Calculated properties

formula & space group & system & method & remark & conduction-band effective mass [m0] \\
\hline
Cd$_3$BeSe$_2$Te$_2$ & Pmm2 & - & PBEsol & - & 0.09 \\
Cd4MgS4Te & Imm2 & - & WC & - & 0.12 \\
RbMgAgTe2 & Cmme & - & PBEsol & doubtful & 0.31 \\
C$_4$H$_{10}$Cl$_2$N$_{10}$Zn & C2/c & - & HSE06 & doubtful & 9.11 \\
C7H5N & Pc & - & r²SCAN+D3(BJ)-ATM & - & 2.20 \\
BiSbSe$_3$ & Cc & - & PBEsol & doubtful: the gap is so narrow that the bands may be inverted & 0.50 \\
Ti$_2$ZrPb$_3$O$_9$ & P4/mmm & at 6 GPa & rSCAN & - & 0.76 \\
C$_3$H$_6$N$_{10}$O$_3$ & P1 & at 2 GPa & mBEEF & doubtful & 5.24 \\
BaB$_2$O$_3$F$_2$ & P31m & at the lattice parameters of PbB$_2$O$_3$F$_2$ & rev-vdW-DF2 & - & 1.59 \\
C26H34N4 & P-1 & - & r²SCAN+D3(BJ) & doubtful: the cell isn't fully relaxed & 2.16 \\
Mg3TeSe2 & Immm & -2% biaxial strain in the (010) plane & PBEsol & - & 0.27 \\
Cd$_6$BeS$_7$ & R3 & - & optPBE-vdW & - & 0.15 \\
ScSiGeTaO8 & I-4m2 & - & r²SCAN+rVV10 & - & 2.04 \\
Mg2Cd5Se2Te5 & R3m & - & PBEsol & - & 0.08 \\
Ca$_3$BaO$_{12}$ & C2 & - & PBEsol & doubtful: two programs disagree under PBEsol & 2.51 \\
Au$_3$RbS$_2$ & C2/m & - & r2SCAN & - & 0.37 \\
Sr$_2$Ba$_2$Se$_3$Te & I4/mmm & at 4 GPa & LDA & - & 0.33 \\
BiSc$_2$LiO$_6$ & R3 & ε$_{biax}$ = -1.5% in the (0001) plane & PBEsol & - & 0.72 \\
Be$_5$Cd$_3$S$_4$Se$_4$ & P3m1 & at 8 GPa & PBEsol & - & 0.21 \\
SrCuSF & P4/nmm & - & MGGAC & - & 0.40 \\
BiAlPb$_2$O$_6$ & I4/m & - & r2SCAN & - & 0.81 \\
BaFe2As4O14 & C2/c & - & PBEsol & not the ground state; doubtful & 3.33 \\
Na2Sb2SeS3 & C2/m & - & r2SCAN & - & 0.26 \\
InAl5P2As4 & P3m1 & -1.5% biaxial strain in the (0001) plane, other dimensions held & r²SCAN+D3(BJ) & - & 0.33 \\
LuY$_3$Ca$_2$O$_8$ & Cm & - & PBEsol & - & 0.80 \\
C$_2$H$_4$O$_2$SSe & Pc & - & r²SCAN+rVV10+SOC & - & 0.98 \\
Li2PbF6 & R3 & - & r2SCAN & - & 1.10 \\
Au2GaAsSe4 & I-4 & - & PBEsol & doubtful: the gap is so narrow that the bands may be inverted & 0.22 \\
Sn$_3$GeO$_8$ & Pmmm & ε$_{biax}$ = +0.5% in the (010) plane & LDA & - & 0.15 \\
GeTiO$_3$ & P4mm & at 16 GPa & AM05 & doubtful & 0.86 \\
Al$_2$Se$_3$S$_2$ & Cm & uniaxial strain ∥ [010]: -1% & PBEsol & - & 0.60 \\
HfPbLa$_2$O$_6$ & R3 & - & r2SCAN & - & 2.05 \\